Mg2Zn4Se4TeS [Cm] by r2SCAN+D3(BJ) (remark: doubtful: it includes the strain energy of another functional's geometry) → mixing energy relative to MgZn2Se2Te and MgZn2Se2S in the Imm2 structure 9.298 meV/atom